compound, symmetry, system, functional, result
As4HgIn4Se, #160, -, DFT (r2SCAN), formation energy -0.37 eV per atom
F4Rb2V, #139, under biaxial strain of -1% in the (001) plane, r2SCAN+D3(BJ), "largest spin moment on one atom 2.384 μB; energy relative to the unstrained cell 1.427 meV/atom; mean in-plane stress, positive in tension -1.391 GPa"
CsF6Fr2Sc, #87, -, DFT-PBEsol, static dielectric constant 10.8
GeLaO5Sc, #15, -, DFT (r2SCAN), volume 13.5 Å³ per atom